DFT results

According to r2SCAN, Rh5CdZnIn37 [P4] has an energy of formation of -0.16 eV/atom.
According to r²SCAN+rVV10, PbNb6Se8 [P-3] has an energy of formation of -0.96 eV/atom.
According to r²SCAN+rVV10, Na2Si2Se5 [Cmcm] has an energy of formation of -0.85 eV/atom.
At the r2SCAN level, PdCuAl2 [Fm-3m] shows an energy of formation of -0.57 eV/atom.
According to r2SCAN, NiSiP [P21/c] has an energy of formation of -0.33 eV/atom.
At the PBEsol level, Sc4Se4S [I4/m] shows an energy of formation of -1.80 eV/atom.
According to r²SCAN+rVV10, NaLi2NiGe3 [Cmcm] has an energy of formation of -0.24 eV/atom.
According to r2SCAN, La2CuTaN4 [P4/mmm] has an energy of formation of -1.23 eV/atom.
At the r2SCAN level, CaGaSn [P63/mmc] shows an energy of formation of -0.59 eV/atom.
At the r2SCAN level, Ca2Pd2Ga [C2/c] shows an energy of formation of -0.80 eV/atom.
At the r2SCAN level, Hf4Ti2C [R-3m] shows an energy of formation of -0.31 eV/atom.
At the PBEsol level, AuPbBi [F-43m] shows an energy of formation of -0.06 eV/atom.
At the r2SCAN level, La5ThIn2 [P4/mmm] shows an energy of formation of -0.35 eV/atom.
At the r2SCAN level, CsVWO6 [Ima2] shows an energy of formation of -2.47 eV/atom.
At the r2SCAN level, wurtzite-derived magnesium germanium nitride shows an energy of formation of -0.73 eV/atom.
Experimentally, ZnSiAs2 (I-42d) has a formation enthalpy of -92.9 kJ/mol, or -0.241 eV/atom. At the r²SCAN+D4 level, chalcopyrite zinc silicon diarsenide [I-42d] shows an energy of formation of -0.28 eV/atom.
At the r²SCAN+rVV10 level, half-Heusler ScPtSb shows an energy of formation of -1.29 eV/atom.
According to r²SCAN+rVV10, RbSbF6 [R-3] has an energy of formation of -2.83 eV/atom.
According to r²SCAN+U, BaCo2O4 [P21/m] has an energy of formation of -1.77 eV/atom.
At the r2SCAN level, Li2H [R-3m] shows an energy of formation of -0.28 eV/atom.
At the optB86b-vdW level, (CO2)(Cl2O) [Amm2] shows an energy of formation of -0.61 eV/atom.
According to r2SCAN, TiAl4C4 [I4/m] has an energy of formation of -0.10 eV/atom.
According to r2SCAN, Rh3Sn2 [P-6m2] has an energy of formation of -0.29 eV/atom.
At the r²SCAN+rVV10 level, K2Sb3 [Fmmm] shows an energy of formation of -0.44 eV/atom.